amorphous InGaZnO4 (cooled at 270 K/ps), O atom (bonded to 1 In, 1 Ga and 1 Zn; 3.70 Å from the defect) at interstitial H (charge -1; as a hydroxyl; nearest metals Zn at 2.4 Å, Zn at 2.5 Å, In at 2.7 Å, In at 2.8 Å and Ga at 3.2 Å) / DFT-r2SCAN (remark: such values missed their lab check; a learned potential made the glass; metals trap two of the electrons, and in HSE06 such forms are almost never as stable as charge +1) / ¹⁷O QCC (C_Q): 4.55 MHz / quadrupole asymmetry parameter η: 0.25
amorphous In-Ga-Zn-O (In:Ga:Zn = 1:3:6), O atom (bonded to 3 Zn; 3.23 Å from the defect) at an O vacancy (charge 0; the missing O was bonded to 2 Ga and 2 Zn; nearest metals Ga at 1.4 Å, Ga at 1.6 Å, Zn at 2.1 Å, Zn at 2.5 Å and Zn at 3.3 Å) / LAK on r2SCAN geometries (remark: such values missed their lab check; a learned potential made the glass) / ¹⁷O QCC (C_Q): 4.09 MHz
amorphous In-Ga-Zn-O (In:Ga:Zn = 1:3:2), O atom (bonded to 1 In, 1 Ga and 1 Zn at 1.81 to 2.10 Å), undefected host, quenched structure no. 5 / HSE06 on r2SCAN geometries (remark: such values missed their lab check; a learned potential made the glass) / ¹⁷O QCC (C_Q): 4.61 MHz
amorphous In-Ga-Zn-O (In:Ga:Zn = 2:1:2), O atom (bonded to 3 In and 1 Ga; 3.26 Å from the defect) at interstitial H (charge +1; as a hydroxyl; nearest metals In at 2.5 Å, In at 2.7 Å, In at 2.8 Å, Zn at 2.8 Å and In at 2.9 Å) / DFT-r2SCAN (remark: such values missed their lab check; a learned potential made the glass; includes a lasting rearrangement of the glass) / ¹⁷O QCC (C_Q): 3.19 MHz / quadrupole asymmetry parameter η: 0.40
non-crystalline In-Zn oxide of metal composition In:Zn = 2:1, O atom (bonded to 3 In and 1 Zn; 3.30 Å from the defect) at interstitial H (charge -1; as H on metal; nearest metals In at 1.8 Å, In at 2.1 Å, In at 2.7 Å, Zn at 3.1 Å and Zn at 3.4 Å) / HSE06 on r2SCAN geometries (remark: such values missed their lab check; a learned potential made the glass; usually not the lowest form at this charge) / ¹⁷O QCC (C_Q): -1.53 MHz
non-crystalline In-Ga oxide of metal composition In:Ga = 3:1, O atom (bonded to 2 In and 1 Ga; to 3 In and 1 Ga without the defect; 1.84 Å from the defect) at interstitial H (charge +1; as a hydroxyl; nearest metals In at 2.4 Å, Ga at 2.7 Å, In at 2.7 Å, In at 2.8 Å and In at 2.9 Å) / LAK on r2SCAN geometries (remark: such values missed their lab check; a learned potential made the glass) / ¹⁷O QCC (C_Q): -3.54 MHz
amorphous In-Ga-Zn-O (In:Ga:Zn = 4:2:3), O atom (bonded to 1 In, 1 Ga and 2 Zn; 2.77 Å from the defect) at an O vacancy holding one H (charge +1; as H on metal; the missing O was bonded to 1 In, 1 Ga and 2 Zn; nearest metals Zn at 1.9 Å, Zn at 2.0 Å, Ga at 2.9 Å, Ga at 3.0 Å and In at 3.7 Å) / HSE06 on r2SCAN geometries (remark: such values missed their lab check; a learned potential made the glass; includes a lasting rearrangement of the glass) / ¹⁷O QCC (C_Q): 3.39 MHz
amorphous Ga-Zn oxide (Ga:Zn = 1:2), O atom (bonded to 1 Ga and 3 Zn at 1.84 to 2.20 Å), defect-free, quenched sample 1 / r2SCAN with semicore states (remark: such values missed their lab check; a learned potential made the glass; the sign means little, as η is near 1) / ¹⁷O QCC (C_Q): -3.36 MHz